First-principles data

At the r²SCAN+rVV10 level, O adsorbed on clean Rh(111), coverage 5.4 nm⁻² (0.75 nm² cell) (remark: r2SCAN+rVV10's magnetism here may be an artefact) shows a mean Bader charge (added O bonded to 3 Rh, in an fcc hollow) of -0.77 e and a mean O-Rh bond length (added O bonded to 3 Rh, in an fcc hollow) of 1.979 Å.
At the transition-state theory on HSE06-D3(BJ)//r²SCAN+rVV10 level, the reaction O-Cu(acac)* + HCOOH → O-Cu(O2CH)* + Hacac (co-reactant's ligand exchange; following O-H* + Cu(acac)2 → O-Cu(acac)* + Hacac; the grafted Cu is bonded to one O of the surface) on α-cristobalite SiO₂(101) surface with a single-silanol density of 4.9 nm⁻² (1.63 nm² cell) (remark: r2SCAN+rVV10 missed its lab check on barriers; a higher saddle may lie on the way; the products lie above the transition state) shows a log10 of the rate constant of crossing the barrier in s⁻¹ (from the adsorbed state, 100 °C) of -0.3, a log10 of the rate constant of crossing the barrier in s⁻¹ (from the adsorbed state, 200 °C) of 2.6, a log10 of the rate constant of crossing the barrier in s⁻¹ (from the adsorbed state, 300 °C) of 4.4 and a log10 of the rate constant of crossing the barrier in s⁻¹ (from the adsorbed state, 400 °C) of 5.8.
According to DD-PBE0 on HSE06 geometries, the N_O-N_O associate in cubic Y₂O₃ (charge -1, spin 1/2, about C2 symmetry, nucleus: Y with 1 N at 2.29 Å and 5 O at 2.29 to 2.34 Å, 2.29 Å from the atom with the most spin, mean of 2 alike) (remark: this charge is never the stable one; the isotropic part lacks core polarization) has an isotropic ⁸⁹Y hyperfine coupling a of 3.18 MHz and an axial ⁸⁹Y hyperfine coupling b (A∥ = a + 2b) of -0.28 MHz.
According to RPBE ΔSCF on r²SCAN+rVV10 geometries, an O atom (in ClMoO2; bonded to Mo, and to 2 Co of the surface) of the adsorbed product of the step MoO2Cl2 → MoO2Cl* + Cl* on Co(0001) (clean surface) (coverage 1.19 per nm²) (remark: its lab check passed, but had no case like this; the product may have lower forms) has a core-level O 1s binding energy (from the Fermi level, calibrated to one measured line) of 530.44 eV.
According to DFT (r2SCAN), the Ti_Mg-N_O associate in periclase (MgO) (charge 0, C4v symmetry, local vibrational mode: the only one, mainly a stretch of Ti-N) (remark: its lab check passed, but had no case like this) has an isotope shift of the harmonic wavenumber (¹⁵N in place of ¹⁴N at the defect's N) of -18.9 cm-1 and an isotope shift of the harmonic wavenumber (⁴⁶Ti in place of ⁴⁸Ti at a Ti 1.89 Å from the defect's N) of 1.5 cm-1.
At the ωB97M-V/SMD//B3LYP-D4 level, the intermediate in the aqueous cleavage of the Zr-O bond of Zr(OH)3-OZr(OH)3 (a cluster model of ZrO2) by NH2OH (by its O) (3 further explicit waters, etchant at 1 mol/L, a path on which the metal first binds the new group; at this point: with the bond whole and a new group other than water on the metal) shows a Zr-O Wiberg bond order (bond to the leaving group) of 0.47, an intrinsic atomic orbital charge on the central Zr of 1.71 e and an intrinsic atomic orbital charge on the leaving O of -0.83 e.
According to DFT (PBEsol), the band of the bend of SiH bonded to three Si (the lower in wavenumber of 2 such; 2 modes per cell) at the reacting site after the step Ge2H6(g) → GeH3* + GeH3* (at two bonded surface atoms (bare Ge and bare Ge)) on otherwise hydrogen-covered silicon (110) face (1.3 nm² cell) (remark: not checked against measurements; the product may have lower forms; rough, from few k-points) has an infrared intensity (per cell, summed over both in-plane directions) of 470 km/mol.
According to rev-vdW-DF2, the band of the C-H stretch of CH3 bonded to N (the 2nd highest in wavenumber of 4 such; 4 modes per cell) at the reacting site after the step Ti(NMe2)4 → Ti(NMe2)3* + NMe2* on Ru(0001) (clean) (1.0 nm² cell) (remark: such values missed their lab check in r2SCAN+rVV10; the product may have lower forms) has a harmonic wavenumber (intensity-weighted mean) of 2881 cm-1.
According to LC-ωPBE-D3(BJ)/SMD//B3LYP-D4, the aqueous cleavage of the Si-C bond of Si(OH)3-CH2F (a cluster model of a low-k film, as made or after a plasma) by F⁻ (3 further explicit waters, etchant at 1 mol/L, associative path) (remark: this method missed its lab check) has a Gibbs energy barrier at 25 °C (largest rise from the reactants or any minimum reached first) of 148.7 kJ/mol and a log10 of the Eyring rate per bond in s⁻¹ (25 °C, 1 mol/L of etchant) of -13.3.
At the r²SCAN ΔSCF on r²SCAN+rVV10 geometries level, a surface O atom (bonded to H and Hf, and to Al of the adsorbate; 0.1 Å above the adsorbate-free surface's top heavy atom) beside the adsorbed product of the step O-AlMeCl* + H2O → O-AlCl(OH)* + CH4 (earlier: AlMe2Cl monomer binds at O-H and loses Me as CH4) on hydroxylated monoclinic HfO₂ (1̄11) facet with 2.3 terminal OH and 2.3 μ-OH groups per nm² (coverage 0.76 per nm²) (remark: its lab check passed, but had no case like this; the product may have lower forms) shows a core-level O 1s binding energy (from the vacuum level of the adsorbate-free surface, calibrated to one measured line) of 537.72 eV, a core-level O 1s binding-energy shift (relative to the substrate's own line) of 2.52 eV, an initial-state part of the O 1s shift (relative to the substrate's own line) of 1.06 eV and a final-state (screening) part of the O 1s shift (relative to the substrate's own line) of 1.46 eV.
At the harmonic transition-state theory on optB88-vdW//rev-vdW-DF2 level, Hf(NH₃)I* → HfI* + NH₃* on Hf/N-terminated HfN(100) (remark: the same calculation in rev-vdW-DF2 missed its lab check on barriers; the saddle is mainly another motion than the bond's breaking) shows a log10 of the forward rate constant in s⁻¹ (200 °C) of 4.9, a log10 of the forward rate constant in s⁻¹ (300 °C) of 6.1, a log10 of the forward rate constant in s⁻¹ (400 °C) of 7.0 and a log10 of the backward rate constant in s⁻¹ (300 °C, per site at unit coverages) of 7.1.
According to r²SCAN on r²SCAN+rVV10 geometries, a C atom (bonded to H, 2 C and Co; one of 3 alike) of intact adsorbed CoCp2 on bare Mo(110) (coverage 0.89 per nm²) (remark: partly dissociated, with a bond stretched by over 18%) has a Bader charge of C (ground state) of -0.18 e, a Bader charge of C (with the core hole, counting its charge) of -1.17 e, an adsorbate's gain of Bader electrons with the core hole (which overstates the charge transfer) of 0.89 and a range of the initial-state C 1s shifts over the like atoms (highest less lowest) of 0.12 eV.
At the DFT (r2SCAN) level, V_O near the a-La₂O₃/a-SiO₂ interface (1.2 Å into the amorphous SiO2 from interface 1, total charge 0, reaction: Si-Si + a free H atom → Si• + H-Si, or a bridge of H) (remark: one path at one site in one model; may include a change elsewhere in the stack; the start is hardly a minimum; not checked against measurements) shows a forward barrier of 0.01 eV and a reaction energy (final less initial state) of -1.26 eV.
At the HSE06 ΔSCF on r²SCAN+rVV10 geometries level, an O atom (in C2H3O2; bonded to C; accepting 2 H bonds from O) of the adsorbed product of the step OH* + AcOH → OAc* + H2O on hydroxylated (001) face of anatase-phase TiO₂ bearing 4.7 terminal OH groups per square nanometer (coverage 0.78 per nm²) (remark: the real surface's full reconstruction is left out; the product may have lower forms) shows a core-level O 1s binding energy (from the vacuum level of the adsorbate-free surface, calibrated to one measured line) of 537.33 eV and a core-level O 1s binding-energy shift (relative to the substrate's own line) of 1.57 eV.
At the rev-vdW-DF2 level, an ordered monolayer of the thiol C6HF5S (R-SH → RS* + ½ H2, R = pentafluorophenyl) on unfunctionalized RuAl(110) (3.99 molecules per nm², 2 per cell) (remark: not checked against measurements; r2SCAN+rVV10's magnetism here may be an artefact) shows a work function of the uncoated surface of 4.94 eV.
According to binary-encounter-Bethe (BEB) theory on Hartree-Fock orbitals with an ωB97M-V threshold, gaseous Ga(NH2)(NHtBu)2 (name: amidobis(tert-butylamido)gallium) (remark: not checked against measurements) has a total electron-impact ionization cross section at 10 eV of 0.358 Å², a total electron-impact ionization cross section at 12 eV of 1.05 Å², a total electron-impact ionization cross section at 15 eV of 3.36 Å², a total electron-impact ionization cross section at 20 eV of 9.82 Å², a total electron-impact ionization cross section at 30 eV of 19.7 Å² and a total electron-impact ionization cross section at 50 eV of 28.3 Å².